formula & space group & case & theory & result \\
\hline
monoclinic W6Mn11B5 & C2/m, No. 12 & - & GGA-PBE & lattice constant a 11.06 angstrom; unit-cell parameter b 7.720 angstrom; unit-cell parameter c 6.689 angstrom; lattice angle β of the conventional cell 120.4 ° \\
rhombohedral V2WCo9 & R3m, No. 160 & - & GGA-PBE & lattice constant a 5.022 angstrom; unit-cell parameter c 18.26 angstrom \\
tetragonal Sr2HfNbO6 & P4/mmm, No. 123 & - & r2SCAN meta-GGA & lattice constant a 4.076 angstrom; unit-cell parameter c 8.169 angstrom; density ρ 6.640 g/cm³; mean nearest-neighbour (NN) spacing 2.198 angstrom; distance from oxygen to the closest atom in its first coordination shell 2.016 angstrom; longest O–neighbour distance in the first coordination sphere 2.068 angstrom \\
orthorhombic ScPb2NbO6 & Pmm2, No. 25 & -3% (010) biaxial strain & GGA-PBE & lattice constant a 3.886 angstrom; unit-cell parameter b 8.260 angstrom; unit-cell parameter c 4.350 angstrom; density ρ 7.709 g/cm³; mean nearest-neighbour (NN) spacing 2.036 angstrom; distance from scandium to the closest atom in its first coordination shell 1.985 angstrom \\